Computed values

Compound & Case & Functional & Remark & Result \\
\hline
am-InGaZnO$_{4}$ & In atom (bonded to 5 O and 1 H; to 6 O without the defect; 2.28 Å from the defect) at an O vacancy holding one H (charge +1; as H on metal; the missing O was bonded to 1 In, 2 Ga and 1 Zn; nearest metals Ga at 1.8 Å, Zn at 2.1 Å, In at 2.3 Å, Ga at 2.3 Å and Ga at 3.4 Å) & HSE06 on r2SCAN geometries & such values missed their lab check, which had only other elements; a learned potential made the glass; the sign means little, as η is near 1 & quadrupole coupling constant C_Q of ¹¹⁵In 264 MHz \\
a-InGaZnO (In:Ga:Zn = 2:1:2) & In atom (neighbours O at 2.11, 2.16, 2.16, 2.33 and 2.37 Å; H at 1.81 Å; nearest metal Zn at 3.00 Å; 1.81 Å from the defect) at interstitial H (charge -1; as H on metal; nearest metals In at 1.8 Å, In at 2.0 Å, In at 3.0 Å, Ga at 3.0 Å and Zn at 3.2 Å) & LAK on r2SCAN geometries & such values missed their lab check, which had only other elements; a learned potential made the glass; usually not the lowest form at this charge & quadrupole coupling constant C_Q of ¹¹⁵In 334 MHz; EFG asymmetry parameter η 0.86 \\
a-InGaZnO (In:Ga:Zn = 3:1:2) & In atom (bonded to 5 O; to 6 O without the defect; 2.06 Å from the defect) at an O vacancy (charge +2; the missing O was bonded to 2 In, 1 Ga and 1 Zn; nearest metals In at 2.1 Å, In at 2.3 Å, Ga at 2.4 Å, Zn at 2.9 Å and Ga at 3.3 Å) & r2SCAN & such values missed their lab check, which had only other elements; a learned potential made the glass; includes a lasting rearrangement of the glass & quadrupole coupling constant C_Q of ¹¹⁵In 223 MHz; EFG asymmetry parameter η 0.32 \\
amorphous In-Ga-Zn oxide (In:Ga:Zn = 2:1:1) & In atom (bonded to 5 O; 3.72 Å from the defect) at an O vacancy holding one H (charge -1; as H on metal; the missing O was bonded to 2 Ga and 1 Zn; nearest metals Ga at 1.7 Å, Ga at 1.9 Å, Zn at 2.4 Å, Ga at 2.6 Å and Ga at 3.7 Å) & HSE06 on r2SCAN geometries & such values missed their lab check, which had only other elements; a learned potential made the glass; the structure isn't a minimum in HSE06; metals trap two of the electrons, and in HSE06 such forms are almost never as stable as charge +1; the sign means little, as η is near 1 & quadrupole coupling constant C_Q of ¹¹⁵In 195 MHz \\
am-In$_{2}$O$_{3}$ & In atom (bonded to 5 O; 3.29 Å from the defect) at interstitial H (charge -1; as a hydroxyl; nearest metals In at 2.6 Å, In at 2.7 Å, In at 2.7 Å, In at 3.2 Å and In at 3.2 Å) & HSE06 on r2SCAN geometries & such values missed their lab check, which had only other elements; a learned potential made the glass; it may ionize in a larger cell; metals trap two of the electrons, and in HSE06 such forms are almost never as stable as charge +1; includes a lasting rearrangement of the glass & quadrupole coupling constant C_Q of ¹¹⁵In 320 MHz \\
a-InGaZnO (In:Ga:Zn = 10:1:1) & In atom (neighbours O at 2.07, 2.22, 2.26, 2.29 and 2.30 Å; H at 1.81 Å; nearest metal In at 3.14 Å; 1.81 Å from the defect) at an O vacancy holding two H (charge 0; as two H on metals; the missing O was bonded to 4 In; nearest metals In at 2.1 Å, In at 2.2 Å, In at 2.3 Å, In at 2.3 Å and In at 3.4 Å) & HSE06 on r2SCAN geometries & such values missed their lab check, which had only other elements; a learned potential made the glass & quadrupole coupling constant C_Q of ¹¹⁵In -323 MHz; EFG asymmetry parameter η 0.60 \\
amorphous In-Zn mixed oxide with a molar In-to-Zn ratio of 2:1 & In atom (bonded to 5 O; 2.74 Å from the defect) at an O vacancy holding two H (charge +2; as one H on metal and a hydroxyl; the missing O was bonded to 2 In and 2 Zn; nearest metals In at 2.0 Å, Zn at 2.1 Å, In at 2.7 Å, Zn at 3.3 Å and Zn at 3.4 Å) & HSE06 on r2SCAN geometries & such values missed their lab check, which had only other elements; a learned potential made the glass & quadrupole coupling constant C_Q of ¹¹⁵In 333 MHz \\
a-InGaZnO (In:Ga:Zn = 5:1:3) & In atom (bonded to 5 O; 3.46 Å from the defect) at an O vacancy holding one H (charge +1; as H on metal; the missing O was bonded to 3 In and 1 Zn; nearest metals Zn at 1.8 Å, In at 2.2 Å, In at 2.3 Å, In at 2.5 Å and In at 3.6 Å) & LAK on r2SCAN geometries & such values missed their lab check, which had only other elements; a learned potential made the glass & quadrupole coupling constant C_Q of ¹¹⁵In -327 MHz \\
a-InGaZnO (In:Ga:Zn = 1:1:2) & In atom (bonded to 6 O at 2.08 to 2.27 Å), quenched structure 1, no defects & r2SCAN & such values missed their lab check, which had only other elements; a learned potential made the glass & quadrupole coupling constant C_Q of ¹¹⁵In -182 MHz; EFG asymmetry parameter η 0.26 \\
amorphous In-Ga-Zn oxide (In:Ga:Zn = 4:2:3) & In atom (bonded to 6 O at 2.14 to 2.45 Å), defect-free, quenched sample 4 & LAK on r2SCAN geometries & such values missed their lab check, which had only other elements; a learned potential made the glass; the sign means little, as η is near 1 & quadrupole coupling constant C_Q of ¹¹⁵In 227 MHz \\
a-InGaZnO (In:Ga:Zn = 3:2:1) & In atom (bonded to 6 O; to 5 O without the defect; 3.95 Å from the defect) at interstitial H (charge -1; as a hydroxyl; nearest metals Zn at 2.6 Å, Ga at 2.6 Å, In at 2.8 Å, Ga at 2.9 Å and Zn at 3.3 Å) & HSE06 on r2SCAN geometries & such values missed their lab check, which had only other elements; a learned potential made the glass; metals trap two of the electrons, and in HSE06 such forms are almost never as stable as charge +1; includes a lasting rearrangement of the glass & quadrupole coupling constant C_Q of ¹¹⁵In 236 MHz \\
a-InGaZnO (In:Ga:Zn = 1:4:1) & In atom (with a share of the trapped electrons; neighbours O at 2.09, 2.25, 2.34 and 2.45 Å; nearest metal Ga at 2.61 Å; 1.09 Å from the defect) at an O vacancy (charge 0; the missing O was bonded to 1 In and 2 Ga; nearest metals In at 1.1 Å, Ga at 1.5 Å, Ga at 3.2 Å, Ga at 3.3 Å and Ga at 3.4 Å) & r2SCAN & such values missed their lab check, which had only other elements; a learned potential made the glass; includes a lasting rearrangement of the glass & quadrupole coupling constant C_Q of ¹¹⁵In -483 MHz; EFG asymmetry parameter η 0.12 \\
amorphous In-Ga mixed oxide with a molar In-to-Ga ratio of 3:1 & In atom (bonded to 5 O; 3.60 Å from the defect) at an O vacancy holding two H (charge +2; as one H on metal and a hydroxyl; the missing O was bonded to 1 In and 2 Ga; nearest metals Ga at 1.7 Å, Ga at 2.2 Å, In at 2.4 Å, In at 3.2 Å and Ga at 3.4 Å) & HSE06 on r2SCAN geometries & such values missed their lab check, which had only other elements; a learned potential made the glass; includes a lasting rearrangement of the glass & quadrupole coupling constant C_Q of ¹¹⁵In -158 MHz \\
amorphous In-Ga-Zn oxide (In:Ga:Zn = 2:3:1) & In atom (bonded to 5 O; 3.86 Å from the defect) at an O vacancy holding two H (charge +2; as one H on metal and a hydroxyl; the missing O was bonded to 1 In and 2 Ga; nearest metals Ga at 2.0 Å, In at 2.0 Å, Ga at 2.5 Å, Zn at 3.5 Å and Ga at 3.5 Å) & HSE06 on r2SCAN geometries & such values missed their lab check, which had only other elements; a learned potential made the glass & quadrupole coupling constant C_Q of ¹¹⁵In 220 MHz \\
a-InGaZnO (In:Ga:Zn = 4:1:1) & In atom (bonded to 5 O; 3.50 Å from the defect) at an O vacancy holding one H (charge -1; as H on metal; the missing O was bonded to 2 In, 1 Ga and 1 Zn; nearest metals Zn at 1.8 Å, In at 1.8 Å, Zn at 2.5 Å, In at 2.7 Å and In at 3.5 Å) & HSE06 on r2SCAN geometries & such values missed their lab check, which had only other elements; a learned potential made the glass; it may ionize in a larger cell; metals trap two of the electrons, and in HSE06 such forms are almost never as stable as charge +1 & quadrupole coupling constant C_Q of ¹¹⁵In -251 MHz \\
amorphous In-Zn mixed oxide with a molar In-to-Zn ratio of 1:5 & In atom (bonded to 5 O; 3.35 Å from the defect) at an O vacancy (charge 0; the missing O was bonded to 4 Zn; nearest metals Zn at 1.5 Å, Zn at 1.8 Å, Zn at 2.0 Å, Zn at 2.4 Å and Zn at 3.2 Å) & LAK on r2SCAN geometries & such values missed their lab check, which had only other elements; a learned potential made the glass & quadrupole coupling constant C_Q of ¹¹⁵In 125 MHz \\
a-InGaZnO (In:Ga:Zn = 2:1:3) & In atom (bonded to 6 O; to 5 O without the defect; 3.57 Å from the defect) at interstitial H (charge -1; as a hydroxyl; nearest metals Zn at 2.4 Å, Ga at 2.5 Å, In at 2.7 Å, In at 2.7 Å and In at 2.7 Å) & r2SCAN & such values missed their lab check, which had only other elements; a learned potential made the glass; metals trap two of the electrons, and in HSE06 such forms are almost never as stable as charge +1; includes a lasting rearrangement of the glass & quadrupole coupling constant C_Q of ¹¹⁵In -72 MHz; EFG asymmetry parameter η 0.65 \\
amorphous In-Ga mixed oxide with a molar In-to-Ga ratio of 2:1 & In atom (bonded to 5 O; 3.90 Å from the defect) at interstitial H (charge -1; as H on metal; nearest metals Ga at 1.5 Å, Ga at 2.6 Å, Ga at 2.9 Å, In at 2.9 Å and In at 3.3 Å) & r2SCAN & such values missed their lab check, which had only other elements; a learned potential made the glass; usually not the lowest form at this charge; includes a lasting rearrangement of the glass; the sign means little, as η is near 1 & quadrupole coupling constant C_Q of ¹¹⁵In 247 MHz; EFG asymmetry parameter η 0.91 \\
amorphous In-Zn mixed oxide with a molar In-to-Zn ratio of 1:1 & In atom (bonded to 5 O; 3.02 Å from the defect) at an O vacancy holding one H (charge +1; as H on metal; the missing O was bonded to 1 In and 3 Zn; nearest metals Zn at 1.9 Å, Zn at 2.0 Å, Zn at 2.1 Å, Zn at 2.7 Å and In at 3.0 Å) & r2SCAN & such values missed their lab check, which had only other elements; a learned potential made the glass; includes a lasting rearrangement of the glass & quadrupole coupling constant C_Q of ¹¹⁵In 158 MHz; EFG asymmetry parameter η 0.28 \\
a-InGaZnO (In:Ga:Zn = 3:1:1) & In atom (bonded to 5 O; to 6 O without the defect; 2.33 Å from the defect) at an O vacancy (charge +2; the missing O was bonded to 2 In and 2 Zn; nearest metals In at 2.2 Å, In at 2.3 Å, Zn at 2.4 Å, Zn at 2.8 Å and Zn at 3.0 Å) & LAK on r2SCAN geometries & such values missed their lab check, which had only other elements; a learned potential made the glass & quadrupole coupling constant C_Q of ¹¹⁵In 220 MHz \\
a-InGaZnO (In:Ga:Zn = 5:1:6) & In atom (bonded to 6 O; 3.88 Å from the defect) at an O vacancy holding one H (charge +1; as H on metal; the missing O was bonded to 1 In, 1 Ga and 1 Zn; nearest metals Zn at 1.8 Å, Ga at 2.0 Å, In at 2.7 Å, Zn at 3.3 Å and Zn at 3.4 Å) & r2SCAN & such values missed their lab check, which had only other elements; a learned potential made the glass & quadrupole coupling constant C_Q of ¹¹⁵In 104 MHz; EFG asymmetry parameter η 0.53 \\